Calculated properties

Formula	Space group	System	Method	Remark	Result
BaBi2F8	C2/m, no. 12	mobile electrons	r2SCAN + SOC	-	Seebeck coefficient at 600 K (doping 1e+18 per cm³) -768 μV/K; Seebeck coefficient at 600 K (doping 1e+19 per cm³) -570 μV/K; Seebeck coefficient at 600 K (doping 1e+20 per cm³) -371 μV/K; Seebeck coefficient at 600 K (doping 1e+21 per cm³) -173 μV/K
ZnWO4	C2/c	electrons	r2SCAN + SOC	-	Seebeck coefficient at 600 K (doping 1e+18 per cm³) -765 μV/K; Seebeck coefficient at 600 K (doping 1e+19 per cm³) -566 μV/K; Seebeck coefficient at 600 K (doping 1e+20 per cm³) -369 μV/K; Seebeck coefficient at 600 K (doping 1e+21 per cm³) -177 μV/K
CaMg3O4	Pmmm, no. 47	p-type conduction	r2SCAN + SOC	-	Seebeck coefficient at 600 K (doping 1e+18 per cm³) 751 μV/K; Seebeck coefficient at 600 K (doping 1e+19 per cm³) 553 μV/K; Seebeck coefficient at 600 K (doping 1e+20 per cm³) 358 μV/K; Seebeck coefficient at 600 K (doping 1e+21 per cm³) 184 μV/K
AgZn2F5	Cmcm	electrons	HSE06 + SOC	-	Seebeck coefficient at 600 K (doping 1e+18 per cm³) -488 μV/K; Seebeck coefficient at 600 K (doping 1e+19 per cm³) -292 μV/K; Seebeck coefficient at 600 K (doping 1e+20 per cm³) -119 μV/K
Cu2HgSnSe2S2	Fmm2, no. 42	mobile electrons	r2SCAN + SOC	The undoped crystal's own electrons and holes change the coefficient by 10 μV/K or more up to 10¹⁸ per cm³ at 300 K, up to 10¹⁹ at 600 K and up to 10¹⁹ at 900 K, and the second set's often at heavier doping and lower temperature too. Those values hang on the gap, and on giving electrons and holes the same relaxation time. r2SCAN usually makes a gap too narrow. HSE06 gives these bands a gap of 0.54 eV	Seebeck coefficient at 600 K (doping 1e+18 per cm³) -68 μV/K; Seebeck coefficient at 600 K (doping 1e+19 per cm³) -99 μV/K; Seebeck coefficient at 600 K (doping 1e+20 per cm³) -90 μV/K
KSn2(PO4)3	R-3, no. 148	p-type conduction	r2SCAN + SOC	The holes are so heavy that they may hop rather than move in bands, which the calculation assumes	Seebeck coefficient at 600 K (doping 1e+18 per cm³) 829 μV/K; Seebeck coefficient at 600 K (doping 1e+19 per cm³) 631 μV/K; Seebeck coefficient at 600 K (doping 1e+20 per cm³) 432 μV/K; Seebeck coefficient at 600 K (doping 1e+21 per cm³) 233 μV/K
Al2CS	P-4m2, no. 115	p-type conduction	HSE06 + SOC	-	Seebeck coefficient at 600 K (doping 1e+18 per cm³) 624 μV/K; Seebeck coefficient at 600 K (doping 1e+19 per cm³) 430 μV/K; Seebeck coefficient at 600 K (doping 1e+20 per cm³) 263 μV/K; Seebeck coefficient at 600 K (doping 1e+21 per cm³) 172 μV/K
DyCuSn	P63/mmc	holes	DFT-HSE06	-	Seebeck coefficient at 600 K (doping 1e+18 per cm³) -7 μV/K; Seebeck coefficient at 600 K (doping 1e+19 per cm³) -7 μV/K; Seebeck coefficient at 600 K (doping 1e+20 per cm³) -7 μV/K; Seebeck coefficient at 600 K (doping 1e+21 per cm³) -8 μV/K